Simulation summary

GeSeTe, 2D slab, biaxially strained in plane by -0.5% by DFT-PBEsol => DOS near EF (about ±0.2 eV) 0.614 states/eV per atom, strain energy Es 0.778 meV per atom, mean in-plane 2D stress (positive = tensile) -0.420 N/m
orthorhombic aluminum monoxide (AlO) (space group Imm2, no. 44), biaxial ε∥ = -3%, (010) plane by LAK => volume 14.2 Å3/atom